Simulation summary

hexagonal Al₃Pd₂ in P6₃/mmc; PET-OMat-S (machine-learned potential); average volume per atom: 17.4 A^3/atom
Hf3ZrO8 in I-42m; r2SCAN (remark: without LO-TO splitting); highest phonon wavenumber at q = 0 (without LO–TO splitting): 718 cm⁻¹
tetragonal CaCoMoO₆Sr in P4/n; r2SCAN; density of states N(E) averaged over approximately EF ± 0.4 eV: 0.180 states/eV per atom; maximum local spin moment: 2.676 Bohr magnetons; relative energy E_rel (reference: I4̄ ordering): 1.080 meV/atom
Ca2Fe2Pb2C in C2/m, -4.5% biaxial strain in the (001) plane, other dimensions held; PET-OMAD-S (machine-learned potential); strain energy: 34.71 meV/atom; avg. in-plane stress (+ = tension): -6.896 GPa
orthorhombic AgGaO₂ in Pna2₁, (100) in-plane biaxial strain of -1%; PBEsol (remark: doubtful: the gap is so narrow that the bands may be inverted); electron band mass: 0.26 m_0
K2NiF4-type Ca₂GeO₄ in I4/mmm, (001) in-plane biaxial strain of -1.5%; TASK; electron band mass: 0.49 m_0
orthorhombic Au₃Fe₂Ir₂Pt in Pmmm, (010) in-plane biaxial strain of +1.6%; r2SCAN; density of states N(E) averaged over approximately EF ± 0.2 eV: 0.690 states/eV per atom; spin polarization near EF: -46.46 %; maximum local spin moment: 3.445 Bohr magnetons
Ga5Al3Se7S in P3m1, at 2 GPa; DSH; theoretical energy band gap: 1.81 eV
Ti10ON in P-1, +1% uniaxial strain along [001]; LDA; theoretical energy band gap: 0.00 eV
MgSc2SnO in P4/mmm; HSE06 (remark: doubtful: it includes the strain energy of another functional's geometry); E_form: -1.10 eV/atom
cubic Mg₂NY₆ in Fm3̄m; r2SCAN; average volume per atom: 26.9 A^3/atom
trigonal CdCl₆CrTl in P312; LDA; theoretical energy band gap: 1.26 eV
SnGe4Se5 in C2/m, -1% uniaxial strain along [100]; r2SCAN; strain energy: 0.619 meV/atom; uniaxial stress σ (positive in tension): -0.748 GPa
rhombohedral Al₂Co₃Ti₂ in R3m; vdW-DF-cx (remark: doubtful); density of states N(E) averaged over approximately EF ± 0.2 eV: 1.139 states/eV per atom; spin polarization near EF: -12.17 %; maximum local spin moment: 0.837 Bohr magnetons
tetragonal AgBaZn₆ in P4/mmm; r2SCAN; volumetric mass density: 6.452 g cm⁻³; average nearest-neighbour interatomic distance: 2.717 Å; unit cell dimension a: 4.507 Å; unit-cell parameter c: 8.078 Å; mean distance between the zinc site and the 5 closest atoms: 2.635 Å
CuAuSn8 in C222, -0.8% biaxial strain in the (010) plane; r2SCAN; maximum distance from Au to its first-shell neighbors: 2.888 Å; out-of-plane strain ε⊥ for the (010) orientation: 0.765 %